## WFe4Zn in No. 216, Fe-site Mn, sublattice concentration 1/16
HSE06 results
remark: doubtful: it includes the strain energy of another functional's geometry
substitution energy E_sub: 1.0 eV